Relaxed structures from a DFT study of interstitial Mo at the ⟨100⟩ edge dislocation in Mo (Im-3m)

They can include metastable forms and reference structures, such as a clean host or a free molecule. Learned potentials proposed many of the starting structures, and made any amorphous part.

The defect in the dipole's cell (Mo589), relaxed in PBEsol with the first 380 atoms held:
589
Lattice="33.1361 0 0 0.0801 30.9729 2.2131 0 0 8.8525" pbc="T T T"
Mo 2.434 0.115 2.214
Mo 5.752 0.269 2.214
Mo 12.323 0.321 2.215
Mo 9.05 0.395 2.215
Mo 30.522 2.029 2.214
Mo 17.471 2.063 2.214
Mo 0.67 2.172 2.214
Mo 3.99 2.324 2.214
Mo 14.122 2.3 2.215
Mo 7.349 2.524 2.214
Mo 10.694 2.629 2.215
Mo 22.416 4.029 2.215
Mo 25.617 4.036 2.215
Mo 19.206 4.133 2.215
Mo 28.83 4.128 2.214
Mo 15.973 4.303 2.215
Mo 32.056 4.253 2.214
Mo 2.166 4.386 2.214
Mo 5.458 4.538 2.214
Mo 12.685 4.525 2.216
Mo 8.857 4.796 2.215
Mo 24.039 6.228 2.215
Mo 20.884 6.273 2.215
Mo 27.196 6.273 2.215
Mo 17.724 6.394 2.215
Mo 30.359 6.372 2.214
Mo 0.39 6.494 2.215
Mo 3.573 6.622 2.215
Mo 11.289 6.626 2.218
Mo 14.548 6.554 2.215
Mo 6.757 6.777 2.215
Mo 19.416 8.543 2.215
Mo 22.511 8.459 2.215
Mo 25.614 8.457 2.215
Mo 28.721 8.528 2.214
Mo 31.82 8.642 2.214
Mo 16.344 8.687 2.215
Mo 1.76 8.773 2.214
Mo 13.34 8.846 2.216
Mo 4.787 8.926 2.214
Mo 7.712 9.121 2.216
Mo 10.466 9.086 2.216
Mo 21.018 10.728 2.215
Mo 24.078 10.677 2.214
Mo 27.144 10.715 2.214
Mo 30.202 10.817 2.214
Mo 17.98 10.856 2.215
Mo 0.104 10.951 2.214
Mo 14.979 11.032 2.215
Mo 3.113 11.105 2.214
Mo 12.019 11.245 2.215
Mo 6.087 11.284 2.215
Mo 9.059 11.44 2.216
Mo 22.566 12.93 2.214
Mo 25.606 12.921 2.214
Mo 19.54 13.039 2.215
Mo 28.644 13.005 2.214
Mo 31.664 13.139 2.214
Mo 16.539 13.212 2.215
Mo 1.531 13.295 2.214
Mo 13.554 13.409 2.215
Mo 4.524 13.46 2.214
Mo 7.526 13.598 2.215
Mo 10.556 13.59 2.215
Mo 33.128 15.487 2.214
Mo 2.993 15.645 2.214
Mo 15.066 15.583 2.214
Mo 6.005 15.781 2.215
Mo 9.036 15.83 2.215
Mo 12.066 15.757 2.214
Mo 1.456 17.835 2.215
Mo 13.58 17.935 2.214
Mo 4.477 17.969 2.215
Mo 10.555 18.044 2.214
Mo 7.514 18.054 2.215
Mo 2.918 20.157 2.215
Mo 12.102 20.246 2.214
Mo 5.977 20.26 2.215
Mo 9.043 20.297 2.214
Mo 4.4 22.446 2.214
Mo 7.506 22.517 2.214
Mo 10.61 22.515 2.213
Mo 2.761 24.602 2.214
Mo 5.925 24.702 2.214
Mo 9.081 24.747 2.214
Mo 12.236 24.702 2.214
Mo 4.29 26.847 2.214
Mo 7.504 26.938 2.214
Mo 10.705 26.945 2.214
Mo 2.599 28.945 2.214
Mo 5.874 29.08 2.214
Mo 12.366 29.101 2.214
Mo 9.124 29.161 2.214
Mo 0.778 0.038 4.427
Mo 4.091 0.192 4.427
Mo 13.983 0.196 4.428
Mo 7.407 0.346 4.428
Mo 10.68 0.395 4.428
Mo 32.161 2.1 4.427
Mo 2.322 2.247 4.427
Mo 15.801 2.174 4.428
Mo 5.661 2.414 4.427
Mo 12.339 2.514 4.428
Mo 9 2.595 4.428
Mo 24.013 4.018 4.428
Mo 20.811 4.069 4.428
Mo 27.222 4.077 4.428
Mo 17.583 4.215 4.428
Mo 30.44 4.188 4.428
Mo 0.538 4.319 4.428
Mo 14.342 4.405 4.428
Mo 3.791 4.456 4.427
Mo 7.144 4.661 4.428
Mo 10.455 4.899 4.429
Mo 22.459 6.238 4.428
Mo 25.615 6.241 4.428
Mo 19.301 6.326 4.428
Mo 28.774 6.317 4.427
Mo 31.938 6.432 4.428
Mo 16.128 6.475 4.428
Mo 1.97 6.557 4.427
Mo 12.932 6.615 4.43
Mo 5.148 6.69 4.428
Mo 8.415 6.878 4.427
Mo 24.06 8.447 4.428
Mo 20.96 8.493 4.428
Mo 27.167 8.486 4.428
Mo 17.872 8.609 4.428
Mo 30.271 8.582 4.427
Mo 0.225 8.705 4.427
Mo 3.281 8.844 4.428
Mo 14.824 8.769 4.429
Mo 11.86 8.926 4.429
Mo 6.259 9.002 4.428
Mo 9.098 9.301 4.43
Mo 22.546 10.692 4.428
Mo 25.611 10.685 4.427
Mo 19.496 10.786 4.428
Mo 28.675 10.76 4.427
Mo 16.474 10.94 4.428
Mo 31.725 10.88 4.427
Mo 1.613 11.026 4.427
Mo 13.495 11.123 4.428
Mo 4.602 11.191 4.428
Mo 7.555 11.398 4.428
Mo 10.557 11.389 4.429
Mo 24.086 12.912 4.427
Mo 21.05 12.973 4.428
Mo 27.127 12.953 4.427
Mo 18.036 13.118 4.428
Mo 30.156 13.068 4.427
Mo 0.031 13.216 4.427
Mo 15.046 13.31 4.428
Mo 3.028 13.378 4.427
Mo 6.022 13.54 4.428
Mo 12.062 13.508 4.428
Mo 9.043 13.622 4.428
Mo 31.628 15.407 4.428
Mo 16.56 15.487 4.427
Mo 1.492 15.567 4.427
Mo 4.498 15.715 4.428
Mo 13.567 15.676 4.427
Mo 7.518 15.821 4.428
Mo 10.553 15.811 4.428
Mo 33.089 17.759 4.428
Mo 2.965 17.906 4.428
Mo 5.994 18.022 4.428
Mo 12.071 18.002 4.427
Mo 9.035 18.062 4.428
Mo 1.396 20.094 4.428
Mo 4.446 20.214 4.428
Mo 7.51 20.289 4.427
Mo 10.575 20.283 4.427
Mo 2.85 22.392 4.428
Mo 5.954 22.488 4.427
Mo 9.06 22.527 4.427
Mo 12.161 22.481 4.427
Mo 4.346 24.657 4.427
Mo 7.506 24.734 4.427
Mo 10.661 24.736 4.427
Mo 2.68 26.786 4.427
Mo 5.898 26.898 4.427
Mo 12.31 26.905 4.427
Mo 9.107 26.956 4.427
Mo 0.96 28.874 4.427
Mo 4.24 29.016 4.427
Mo 14.005 29.014 4.428
Mo 7.503 29.132 4.427
Mo 10.745 29.151 4.428
Mo 32.342 30.936 4.427
Mo 2.434 0.115 6.641
Mo 5.753 0.269 6.64
Mo 12.323 0.321 6.641
Mo 9.05 0.395 6.641
Mo 30.522 2.029 6.641
Mo 17.471 2.063 6.641
Mo 0.67 2.172 6.641
Mo 3.99 2.324 6.64
Mo 14.122 2.3 6.641
Mo 7.349 2.524 6.641
Mo 10.694 2.629 6.641
Mo 22.416 4.029 6.641
Mo 25.617 4.036 6.641
Mo 19.206 4.133 6.641
Mo 28.83 4.128 6.641
Mo 15.973 4.303 6.641
Mo 32.056 4.253 6.641
Mo 2.166 4.386 6.641
Mo 5.458 4.538 6.64
Mo 12.685 4.525 6.642
Mo 8.857 4.797 6.641
Mo 24.039 6.228 6.641
Mo 20.884 6.273 6.641
Mo 27.196 6.273 6.641
Mo 17.724 6.394 6.641
Mo 30.359 6.372 6.64
Mo 0.39 6.494 6.641
Mo 3.573 6.622 6.641
Mo 11.289 6.626 6.643
Mo 14.548 6.554 6.642
Mo 6.757 6.777 6.641
Mo 19.416 8.543 6.641
Mo 22.511 8.459 6.641
Mo 25.614 8.457 6.641
Mo 28.721 8.528 6.641
Mo 31.82 8.642 6.64
Mo 16.344 8.687 6.642
Mo 1.76 8.773 6.64
Mo 13.34 8.846 6.643
Mo 4.787 8.926 6.641
Mo 7.712 9.121 6.642
Mo 10.466 9.086 6.643
Mo 21.018 10.728 6.641
Mo 24.078 10.677 6.641
Mo 27.144 10.715 6.64
Mo 30.202 10.817 6.64
Mo 17.98 10.856 6.641
Mo 0.104 10.951 6.64
Mo 14.979 11.032 6.641
Mo 3.113 11.105 6.64
Mo 12.019 11.245 6.641
Mo 6.087 11.284 6.641
Mo 9.059 11.44 6.642
Mo 22.566 12.93 6.641
Mo 25.606 12.921 6.64
Mo 19.54 13.039 6.641
Mo 28.644 13.005 6.64
Mo 31.664 13.139 6.64
Mo 16.539 13.212 6.641
Mo 1.531 13.295 6.64
Mo 13.554 13.409 6.641
Mo 4.524 13.46 6.64
Mo 7.526 13.598 6.641
Mo 10.556 13.59 6.641
Mo 33.128 15.487 6.64
Mo 2.993 15.645 6.641
Mo 15.066 15.583 6.64
Mo 6.005 15.781 6.641
Mo 9.036 15.83 6.641
Mo 12.066 15.757 6.641
Mo 1.456 17.835 6.641
Mo 13.58 17.935 6.64
Mo 4.477 17.969 6.641
Mo 10.555 18.044 6.64
Mo 7.514 18.054 6.641
Mo 2.918 20.157 6.641
Mo 12.102 20.246 6.64
Mo 5.977 20.26 6.641
Mo 9.043 20.297 6.64
Mo 4.4 22.446 6.641
Mo 7.506 22.517 6.64
Mo 10.61 22.515 6.64
Mo 2.761 24.602 6.641
Mo 5.925 24.702 6.64
Mo 9.081 24.747 6.64
Mo 12.236 24.702 6.64
Mo 4.29 26.847 6.64
Mo 7.504 26.938 6.64
Mo 10.705 26.945 6.64
Mo 2.599 28.945 6.64
Mo 5.874 29.08 6.64
Mo 12.366 29.101 6.641
Mo 9.124 29.161 6.64
Mo 0.778 0.038 8.854
Mo 4.091 0.192 8.854
Mo 13.983 0.196 8.854
Mo 7.407 0.346 8.854
Mo 10.68 0.395 8.855
Mo 32.161 2.1 8.854
Mo 2.322 2.247 8.854
Mo 15.801 2.174 8.855
Mo 5.661 2.414 8.854
Mo 12.339 2.514 8.855
Mo 9 2.595 8.855
Mo 24.013 4.018 8.855
Mo 20.811 4.069 8.854
Mo 27.222 4.077 8.854
Mo 17.583 4.215 8.854
Mo 30.44 4.188 8.854
Mo 0.538 4.319 8.854
Mo 14.341 4.405 8.855
Mo 3.791 4.456 8.854
Mo 7.144 4.661 8.855
Mo 10.456 4.897 8.856
Mo 22.459 6.238 8.855
Mo 25.615 6.241 8.855
Mo 19.301 6.326 8.855
Mo 28.774 6.317 8.854
Mo 31.938 6.432 8.855
Mo 16.128 6.475 8.855
Mo 1.97 6.557 8.854
Mo 12.932 6.615 8.857
Mo 5.148 6.69 8.855
Mo 8.415 6.878 8.854
Mo 24.06 8.447 8.855
Mo 20.96 8.493 8.855
Mo 27.167 8.486 8.854
Mo 17.872 8.609 8.855
Mo 30.271 8.582 8.854
Mo 0.225 8.705 8.854
Mo 3.281 8.844 8.854
Mo 14.824 8.769 8.856
Mo 11.86 8.926 8.856
Mo 6.259 9.002 8.855
Mo 9.098 9.301 8.856
Mo 22.546 10.692 8.854
Mo 25.611 10.685 8.854
Mo 19.496 10.786 8.855
Mo 28.675 10.76 8.854
Mo 16.474 10.94 8.855
Mo 31.725 10.88 8.854
Mo 1.613 11.026 8.854
Mo 13.495 11.123 8.855
Mo 4.602 11.192 8.854
Mo 7.555 11.398 8.854
Mo 10.557 11.389 8.855
Mo 24.086 12.912 8.854
Mo 21.05 12.973 8.854
Mo 27.127 12.953 8.854
Mo 18.036 13.118 8.855
Mo 30.156 13.068 8.854
Mo 0.031 13.216 8.854
Mo 15.046 13.31 8.855
Mo 3.028 13.378 8.854
Mo 6.022 13.54 8.855
Mo 12.062 13.508 8.855
Mo 9.043 13.622 8.855
Mo 31.628 15.407 8.854
Mo 16.56 15.487 8.854
Mo 1.492 15.567 8.854
Mo 4.498 15.715 8.855
Mo 13.567 15.676 8.854
Mo 7.518 15.821 8.855
Mo 10.553 15.811 8.854
Mo 33.089 17.759 8.855
Mo 2.965 17.906 8.854
Mo 5.994 18.022 8.855
Mo 12.071 18.002 8.854
Mo 9.035 18.062 8.854
Mo 1.396 20.094 8.855
Mo 4.446 20.214 8.854
Mo 7.51 20.289 8.854
Mo 10.575 20.283 8.854
Mo 2.85 22.392 8.854
Mo 5.954 22.488 8.854
Mo 9.06 22.527 8.854
Mo 12.161 22.481 8.854
Mo 4.346 24.657 8.854
Mo 7.506 24.734 8.854
Mo 10.661 24.736 8.853
Mo 2.68 26.786 8.854
Mo 5.898 26.898 8.854
Mo 12.31 26.905 8.854
Mo 9.107 26.956 8.854
Mo 0.96 28.874 8.854
Mo 4.24 29.016 8.854
Mo 14.005 29.014 8.854
Mo 7.503 29.132 8.854
Mo 10.745 29.151 8.854
Mo 32.342 30.936 8.854
Mo 15.672 0.069 2.214
Mo 23.994 1.812 2.215
Mo 20.756 1.865 2.215
Mo 27.248 1.902 2.214
Mo 24.084 15.146 2.214
Mo 21.056 15.216 2.214
Mo 27.113 15.195 2.214
Mo 30.126 15.328 2.214
Mo 18.055 15.386 2.215
Mo 22.566 17.388 2.214
Mo 25.59 17.384 2.214
Mo 28.594 17.51 2.215
Mo 19.565 17.559 2.214
Mo 31.59 17.675 2.215
Mo 16.578 17.757 2.214
Mo 24.06 19.559 2.214
Mo 21.095 19.725 2.213
Mo 27.037 19.688 2.214
Mo 18.129 19.934 2.214
Mo 30.015 19.858 2.215
Mo 33.021 20.017 2.215
Mo 15.132 20.111 2.214
Mo 25.438 21.849 2.215
Mo 22.66 21.893 2.213
Mo 28.368 22.036 2.215
Mo 19.757 22.122 2.212
Mo 31.383 22.191 2.215
Mo 1.311 22.328 2.215
Mo 16.753 22.277 2.213
Mo 13.694 22.427 2.214
Mo 26.493 24.204 2.215
Mo 29.618 24.346 2.215
Mo 18.53 24.423 2.212
Mo 21.831 24.377 2.21
Mo 32.76 24.477 2.214
Mo 15.372 24.579 2.213
Mo 24.277 26.212 2.214
Mo 20.416 26.474 2.212
Mo 27.743 26.463 2.215
Mo 30.992 26.591 2.215
Mo 1.077 26.722 2.214
Mo 17.119 26.678 2.214
Mo 13.903 26.843 2.214
Mo 22.461 28.323 2.214
Mo 25.806 28.467 2.215
Mo 18.974 28.675 2.214
Mo 29.171 28.668 2.215
Mo 32.466 28.806 2.214
Mo 15.636 28.917 2.214
Mo 20.8 30.636 2.214
Mo 24.076 30.579 2.214
Mo 27.376 30.717 2.215
Mo 17.441 30.916 2.214
Mo 30.698 30.868 2.215
Mo 24.86 24.13 4.27
Mo 22.375 1.819 4.427
Mo 25.617 1.847 4.428
Mo 19.119 1.956 4.427
Mo 28.886 1.966 4.428
Mo 22.569 15.163 4.426
Mo 25.601 15.155 4.425
Mo 19.553 15.292 4.426
Mo 28.622 15.256 4.428
Mo 24.077 17.359 4.425
Mo 27.095 17.435 4.424
Mo 21.057 17.457 4.423
Mo 30.092 17.591 4.428
Mo 18.072 17.655 4.424
Mo 15.082 17.85 4.427
Mo 22.562 19.586 4.418
Mo 25.556 19.594 4.427
Mo 19.612 19.838 4.42
Mo 28.524 19.773 4.427
Mo 31.514 19.94 4.428
Mo 16.633 20.023 4.426
Mo 13.618 20.184 4.427
Mo 21.21 22.029 4.396
Mo 26.889 21.958 4.425
Mo 29.866 22.119 4.427
Mo 18.258 22.198 4.423
Mo 32.91 22.262 4.428
Mo 15.229 22.358 4.425
Mo 28.039 24.277 4.416
Mo 20.103 24.371 4.381
Mo 31.181 24.411 4.427
Mo 1.193 24.54 4.427
Mo 16.948 24.495 4.421
Mo 13.806 24.647 4.424
Mo 22.728 25.987 4.435
Mo 26.098 26.359 4.416
Mo 29.378 26.526 4.427
Mo 18.721 26.581 4.426
Mo 32.605 26.655 4.427
Mo 15.515 26.764 4.427
Mo 20.815 28.432 4.425
Mo 24.128 28.379 4.419
Mo 27.51 28.587 4.426
Mo 30.823 28.736 4.427
Mo 17.291 28.812 4.423
Mo 22.446 30.568 4.424
Mo 25.723 30.641 4.422
Mo 19.143 30.77 4.425
Mo 29.044 30.795 4.426
Mo 24.007 21.743 4.453
Mo 15.672 0.069 6.642
Mo 23.994 1.811 6.64
Mo 20.757 1.865 6.64
Mo 27.249 1.901 6.641
Mo 24.085 15.143 6.64
Mo 21.056 15.212 6.64
Mo 27.113 15.194 6.64
Mo 30.126 15.327 6.641
Mo 18.053 15.384 6.641
Mo 22.564 17.379 6.64
Mo 25.593 17.377 6.64
Mo 19.557 17.545 6.64
Mo 28.596 17.511 6.641
Mo 31.59 17.675 6.641
Mo 16.578 17.758 6.64
Mo 24.061 19.531 6.64
Mo 21.062 19.67 6.64
Mo 27.043 19.678 6.64
Mo 18.121 19.931 6.64
Mo 30.019 19.858 6.641
Mo 33.024 20.017 6.641
Mo 15.128 20.111 6.64
Mo 22.54 21.714 6.638
Mo 25.462 21.794 6.64
Mo 28.378 22.039 6.641
Mo 19.716 22.11 6.639
Mo 31.386 22.192 6.641
Mo 1.311 22.329 6.641
Mo 16.736 22.277 6.64
Mo 13.69 22.427 6.64
Mo 23.807 23.878 6.643
Mo 26.543 24.187 6.641
Mo 21.42 24.286 6.634
Mo 29.622 24.348 6.641
Mo 18.454 24.417 6.639
Mo 32.758 24.477 6.64
Mo 15.359 24.58 6.639
Mo 24.472 26.304 6.64
Mo 27.744 26.449 6.641
Mo 20.318 26.524 6.638
Mo 30.992 26.591 6.641
Mo 1.078 26.721 6.641
Mo 17.103 26.681 6.64
Mo 13.899 26.843 6.64
Mo 22.464 28.337 6.64
Mo 25.849 28.503 6.641
Mo 18.946 28.694 6.64
Mo 29.177 28.666 6.641
Mo 32.467 28.806 6.641
Mo 15.631 28.919 6.641
Mo 20.798 30.634 6.64
Mo 24.074 30.577 6.64
Mo 27.385 30.722 6.641
Mo 17.432 30.921 6.641
Mo 30.697 30.867 6.641
Mo 24.007 21.742 8.827
Mo 22.728 25.991 8.845
Mo 22.375 1.82 8.854
Mo 25.616 1.848 8.854
Mo 19.119 1.956 8.854
Mo 28.882 1.965 8.854
Mo 22.569 15.164 8.855
Mo 25.601 15.155 8.855
Mo 19.553 15.292 8.855
Mo 28.622 15.256 8.853
Mo 24.077 17.359 8.855
Mo 27.095 17.434 8.856
Mo 21.057 17.457 8.856
Mo 30.092 17.59 8.855
Mo 18.072 17.656 8.857
Mo 15.082 17.85 8.854
Mo 22.562 19.586 8.861
Mo 25.557 19.593 8.853
Mo 19.611 19.838 8.86
Mo 28.524 19.773 8.855
Mo 31.514 19.94 8.855
Mo 16.634 20.023 8.854
Mo 13.618 20.184 8.854
Mo 21.211 22.028 8.881
Mo 26.889 21.958 8.856
Mo 29.866 22.119 8.855
Mo 18.259 22.198 8.855
Mo 32.91 22.262 8.855
Mo 15.229 22.359 8.855
Mo 28.038 24.277 8.865
Mo 20.104 24.371 8.894
Mo 31.181 24.411 8.855
Mo 1.193 24.54 8.854
Mo 16.949 24.495 8.859
Mo 13.806 24.647 8.856
Mo 26.097 26.359 8.865
Mo 29.378 26.526 8.855
Mo 18.722 26.581 8.853
Mo 32.605 26.655 8.854
Mo 15.515 26.764 8.853
Mo 20.814 28.432 8.855
Mo 24.129 28.38 8.861
Mo 27.509 28.587 8.856
Mo 30.823 28.736 8.855
Mo 17.291 28.812 8.857
Mo 22.446 30.568 8.857
Mo 25.723 30.641 8.859
Mo 19.143 30.77 8.856
Mo 29.044 30.795 8.855
Mo 24.859 24.13 9.014
